Calculated properties

| formula | symmetry | theory | result |
|---|---|---|---|
| β-gallium telluride | - | AMSET without the carriers' screening of phonons (r2SCAN's bands fitted to HSE06's, with spin-orbit coupling) | mobility of electrons at 600 K by AMSET 155 cm²/(V s); peak power factor with electrons at 600 K by AMSET 29.2 μW/(cm K²); Seebeck coefficient with 10¹⁹ electrons per cm³ at 600 K by AMSET -321 μV/K; peak figure of merit with electrons at 600 K for an assumed lattice 1.02; mobility of electrons at 600 K by AMSET along the second-best axis 157 cm²/(V s); rate at which polar phonons scatter electrons in the pure crystal at 600 K 38.7 per ps |
| InHg₂AgSe₄ | I4̄2m | hybrid DFT (HSE06) | theoretical band gap 0.36 eV |